Simulation summary

r²SCAN+rVV10 run on H2S adsorbed on freestanding graphene, 0.77 intact molecules per nm² finished: min. nonbonded d(S···C), S in adsorbate, C in surface = 3.33 Å, largest Δr(S–H) upon adsorption = 0.002 Å